Calculations on I4/mmm Mn3Ga(112) on P-3m1 ZrTe2(0001) with r²SCAN+rVV10 yield a work of separation per unit area of 0.85 J m⁻², a shortest nearest-neighbor distance across the interface of 2.67 Å and a ΔΦ (Mn3Ga relative to ZrTe2) of -0.35 eV.